Compound; Symmetry; System; Theory; Result
SnF₄; I4/mmm, no. 139; ε_biax = +0.8% in the (001) plane; rev-vdW-DF2; average electron effective mass 0.59 m_0
MnBi₂S₄; -; atomically thin sheet, -0.5% equibiaxial in-plane strain; AM05; EA 4.5 eV